bare W(110), reaction Mo(CO)6 → Mo(CO)5* + CO* at a full inhibitor layer of 3-hexyne (bound by hexyne → C6H9* + ½ H2; 3.4 per nm²), 1.48 nm² cell, gas at 10 Pa
functional: transition-state theory on r2SCAN+rVV10
remark: not checked against measurements; a structure isn't fully relaxed; from a constrained structure, not a true saddle; with estimated vibrations
Arrhenius activation energy of the reaction from the adsorbed state (250 °C): 1.93 eV
log10 of the prefactor of the reaction from the adsorbed state in s⁻¹ (250 °C): 10.0
log10 of the rate constant of the reaction from the adsorbed state in s⁻¹ (250 °C): -8.6
log10 of the forward rate per site in s⁻¹, ignoring the reverse reaction (250 °C): -17.3

zinc-blende GaP in F-43m, Cu on Ga's site, in its lowest form at each charge
functional: r2SCAN meta-GGA
remark: not checked against measurements
transition level above valence band (0/-1): 0.22 eV
pressure coefficient of the transition level's height above the valence band (0/-1): -2 meV/GPa
pressure coefficient of the transition level's depth below the conduction band (0/-1): -17 meV/GPa
experiment: GaP (F-43m): defect level above the valence band 580 meV (for Cu, acceptor)

P42/nmc tetragonal HfO2, Gd on 6.25% of cation sites, compensating O vacancies on 1.56% of O sites, polar-phase (111) in-plane lattice, ε∥ = +1%, this phase in its lowest-energy epitaxial orientation, single quasirandom Hf30Gd2O63 supercell
functional: r2SCAN+rVV10
remark: the tetragonal cell is distorted, and is tetragonal only on average
mean Born effective charge of Gd: 4.01 e
mean Born effective charge of Hf: 5.20 e
mean Born effective charge of O: -2.60 e

ZrO2, polar orthorhombic Pca21 structure, O sublattice 3.12% vacant with no charge compensation, monodomain (111) epilayer, biaxial strain ε∥ = 0%, Zr32O62 cell, longest lattice axis as 1, direction of P from the fluorite parent as 3
functional: DFT-LDA
remark: not checked against measurements
elastic constant C44: 86 GPa
elastic constant C55: 95 GPa
elastic constant C66: 131 GPa